Computed values

| formula | case | functional | remark | reactant adsorption energy (negative if bound) [eV] | net energy change from isolated reactants to isolated products [eV] | reaction energy from isolated reactants to adsorbed products (before desorption) [eV] | energy change on desorption of the product molecule (adsorbed → gas) [eV] |
|---|---|---|---|---|---|---|---|
| (101) surface of α-cristobalite SiO₂ with 4.9 Q³ silanols per nm² | reaction O-InMe2* + N2O → O-InMe(OMe)* + N2 (oxidant's insertion; following O-H* + InMe3 → O-InMe2* + CH4; the grafted In is bonded to one O and one OH of the surface), in-plane supercell area of 1.63 nm² | r²SCAN+rVV10 | not checked against measurements | -0.29 | -2.61 | -2.78 | 0.17 |